Calculated properties

According to r²SCAN, ScGa3Al2 (P-3m1) has a rigidity modulus of 33 GPa and a modulus of elasticity of 87 GPa. At the r²SCAN level, Cr4AlB5 (Cmcm) shows a rigidity modulus of 195 GPa and a modulus of elasticity of 458 GPa. According to r²SCAN, Ta$_2$LiN$_3$ (Pmmn) has a rigidity modulus of 168 GPa and a modulus of elasticity of 409 GPa. According to r2SCAN+U, TiMnO$_4$ (P4/m) has a rigidity modulus of 48 GPa and a modulus of elasticity of 129 GPa. According to r2SCAN+rVV10, BiTlPt (F$\bar{4}$3m) has a rigidity modulus of 15.3 GPa and a modulus of elasticity of 43.5 GPa. At the r2SCAN+rVV10 level, InGa7Sb8 (F-43m) shows a rigidity modulus of 32 GPa and a modulus of elasticity of 81 GPa. According to r²SCAN, Ti$_3$CN$_2$ (Immm) has a rigidity modulus of 208 GPa and a modulus of elasticity of 502 GPa. At the r²SCAN level, Co2Ni5Al (I4/mmm) shows a rigidity modulus of 79 GPa and a modulus of elasticity of 210 GPa. At the r²SCAN level, Ru2O5 (P42/mnm) shows a rigidity modulus of 24 GPa and a modulus of elasticity of 63 GPa. According to r2SCAN+rVV10, Mo$_3$InTe$_3$ (P6$_3$/m) has a rigidity modulus of 25 GPa and a modulus of elasticity of 63 GPa. According to r2SCAN+U, Cu$_3$Ba$_4$O$_7$ (P4$_2$/mmc) has a rigidity modulus of 41 GPa and a modulus of elasticity of 106 GPa. At the r²SCAN level, Ir$_2$FeW (Cmcm) shows a rigidity modulus of 151 GPa and a modulus of elasticity of 387 GPa.